Computed values

Calculations on chalcopyrite BeSiN2 (I-42d) (-1.6% uniaxial strain along [001]) with DFT (PBEsol) yield a static dielectric constant κ of 8.5. With DFT (PBE), we obtain for Ge3O8Si (P2, No. 3) ([100] axis strained uniaxially by +1.5%) a static dielectric constant κ of 14.8. With DFT (PBE), we obtain for NaMgBO3 (C2/c) (-0.5% uniaxial strain along [100]) a static dielectric constant κ of 8.6. Measurements on unstrained ZnTe (zincblende, F-43m) find a static permittivity of 10.4. Calculations on zinc telluride (ZnTe) (ε_biax = -1.5% in the (001) plane) with DFT (PBE) (remark: doubtful) yield a static dielectric constant κ of 11.7. Calculations on Hf3ZrO8 (hafnium zirconium oxide) (P-42m, No. 111) (ε_biax = +1% in the (001) plane) with DFT (PBEsol) yield a static dielectric constant κ of 109.4. Calculations on GeO4Si (Cmmm, No. 65) ([010] axis strained uniaxially by +3%) with DFT (PBE) yield a static dielectric constant κ of 18.3. Calculations on AlBNP (R3m, No. 160) (ε_biax = +1% in the (0001) plane) with DFT (PBEsol) yield a static dielectric constant κ of 10.0. With DFT (PBE), we obtain for NaNCO (R3m) (+1.6% uniaxial strain along [0001]) a static dielectric constant κ of 4.8.